| crystal | symmetry | system | theory | remark | result |
|---|---|---|---|---|---|
| OH-functionalized amorphous Ta2O5 (4.7 groups/nm²) | - | reaction O-TiCl3* + H2O → O-TiCl2(OH)* + HCl (co-reactant's ligand exchange; following O-H* + TiCl4 → O-TiCl3* + HCl; the grafted Ti is bonded to two O and one OH of the surface), 1.27 nm² cell | r2SCAN+rVV10 | one patch of a glass that a learned potential made | change in the cell's outward dipole (after the step, with any gaseous product gone, from the surface before the step) -0.02 e Å |
| amorphous Ga-Zn oxide (Ga:Zn = 1:2) | - | O atom (bonded to 4 Zn; 3.94 Å from the defect) at an O vacancy (charge +2; the missing O was bonded to 1 Ga and 3 Zn; nearest metals Zn at 2.3 Å, Zn at 2.4 Å, Zn at 2.7 Å, Ga at 3.0 Å and Ga at 3.5 Å) | HSE06 on r2SCAN geometries | such values missed their lab check; a learned potential made the glass | quadrupole coupling C_Q of ¹⁷O -1.47 MHz |
| Ni at the coincidence boundary between Ru (0001) and 3C-SiC (111) terminated by Si | - | one solute atom per 0.76 nm², matched at 4:3 surface cells, rotated by 30°, SiC strained by 1.4% and 1.4% | RPBE | the same calculation in r2SCAN missed its lab check; an idealized interface, with no sites tried inside the SiC; includes a transfer of charge that parted faces wouldn't have | Rice-Wang change in the work of separation per solute atom (negative if embrittling) (solute on the SiC fracture surface) 0.16 eV |
| AuAl2 | Fm-3m | Ga on Al's site | PBEsol on r2SCAN geometries | not checked against measurements | solution energy (against bulk Ga and bulk Al) 0.33 eV |
| wurtzite GaN | P63mc | B on Ga's site next to interstitial Be, charge +1, spin 1/2, about Cs symmetry, nucleus: Be with 3 N at 1.62 to 1.80 Å, 1 B at 1.89 Å and 3 Ga at 2.38 to 2.54 Å, part of the defect, 1.89 Å from the atom with the most spin | PBEsol on HSE06 geometries | this charge is never the stable one | isotropic ⁹Be hyperfine coupling a 0.21 MHz; axial ⁹Be hyperfine coupling b (A∥ = a + 2b) -0.64 MHz; quadrupole coupling eQVzz/h of ⁹Be -1.19 MHz; net spin on the atom (in its Voronoi cell) 0.024 electrons |
| ScAl | Pm-3m | Ti diffusion via vacancies, on Al's site, paired with a vacancy of Al, rich limits set by the pure elements or spontaneous vacancies, ignoring other compounds | RPBE on r2SCAN geometries | the same calculation in r2SCAN missed its lab check; the whole cell distorts, so it may depend on the cell's size; an upper bound; diffusion in real samples may be far faster | activation energy of diffusion with equilibrium vacancies (Sc-rich) 3.02 eV; activation energy of diffusion with equilibrium vacancies (Al-rich) 3.88 eV |
| amorphous In-Zn mixed oxide with a molar In-to-Zn ratio of 1:5 | - | O atom (bonded to 1 In and 3 Zn; 3.42 Å from the defect) at interstitial H (charge +1; as a hydroxyl; nearest metals Zn at 2.3 Å, Zn at 2.4 Å, Zn at 2.5 Å, Zn at 2.5 Å and Zn at 2.8 Å) | DFT (r2SCAN) | such values missed their lab check; a learned potential made the glass | quadrupole coupling C_Q of ¹⁷O 2.35 MHz; field-gradient asymmetry η 0.60 |
| HfB2 | P6/mmm | Co(i) diffusion | optB86b-vdW on r2SCAN geometries | not checked against measurements | migration barrier (within the (001) plane) 1.68 eV; migration barrier (in all three dimensions) 2.12 eV; energy of the true interstitial above the lowest form, where it takes a host atom's site 1.40 eV; migration barrier as a true interstitial, never resting on a host atom's site 0.28 eV |
| As2Se3 (amorphous) | - | one CO molecule, at one cell's lowest site, centred 2.7 Å from the nearest atom of the undisturbed glass, closest contact C to As 2.76 Å, at rest | r2SCAN+rVV10 | a learned potential made the glass | harmonic wavenumber of the guest with the glass held still (highest mode) 2100 cm-1; harmonic wavenumber of the guest with the glass held still (2nd highest mode) 190 cm-1; harmonic wavenumber of the guest with the glass held still (3rd highest mode) 160 cm-1; harmonic wavenumber of the guest with the glass held still (4th highest mode) 140 cm-1; harmonic wavenumber of the guest with the glass held still (5th highest mode) 100 cm-1; harmonic wavenumber of the guest with the glass held still (6th highest mode) 90 cm-1 |
| gallium vacancy near the interface of SiO2 with the two polar faces of Al0.25Ga0.75N | - | 3.9 Å into the Al0.25Ga0.75N from interface 2, the N face, (000-1), of Al0.25Ga0.75N against SiO2, at a site bonded to 4 N | HISS | one site in one model; not converged with the cell's size; an unsure charge correction; the same calculation in HSE06 missed its lab check | transition level above valence band of Al0.25Ga0.75N (-1/-2) 2.02 eV; transition level above valence band of Al0.25Ga0.75N (-2/-3) 2.68 eV |
| pristine TiN (100) facet | - | surface N atom (bonded to 5 Ti, and to Si of the adsorbate; 0.4 Å above the adsorbate-free surface's top heavy atom) beside intact adsorbed SiBr4, coverage 0.86 per nm² | PBEsol ΔSCF on r2SCAN+rVV10 geometries | its lab check passed, but had no case like this; partly dissociated, with a bond stretched by over 18%; at best metastable, as a reacted form is lower | core-level N 1s binding energy (from the Fermi level, calibrated to one measured line) 397.57 eV; core-level N 1s binding-energy shift (relative to the substrate's own line) 0.13 eV |
| wurtzite Ga0.67Sc0.33N(0001) capacitor with short-circuited Au(111) electrodes | - | 8 cation planes thick, ordered alloy with zigzag chains of the rarer cation, fcc Au strained to fit the film, abrupt single-domain model, at the interface that the polarization points away from | r2SCAN+rVV10 | not checked against measurements | distance from the film's outermost cations to the electrode's first plane 2.76 Å; buckling of the electrode's first plane 0.33 Å; Bader charge of the nearer half of the electrode 1.42 e/nm²; mean Bader charge of the film's outermost N -1.47 e; greatest height of the film's N beyond its outermost cations 0.60 Å |